First-principles data

Compound & Space group & System & Method & Remark & Result \\
\hline
cubic SrTiO$_3$ & Pm$\bar{3}$m, cubic & zirconium on the strontium site, using elemental reference phases for the atomic chemical potentials & HSE06 & a hybrid suits this metal reservoir poorly; not checked against measurements & formation energy with the Fermi level at midgap -1.99 eV; most stable charge state with the Fermi level at midgap 2 e; formation energy in the +2 charge state with the Fermi level at the valence band maximum -5.33 eV \\
alpha-AlF3 & R-3c & interstitial Ru, with the pure elements as reservoirs & rev-vdW-DF2 with HSE06 band edges & a lower state may be missing; not checked against measurements & formation energy with the Fermi level at midgap 7.32 eV; most stable charge state with the Fermi level at midgap 1 e \\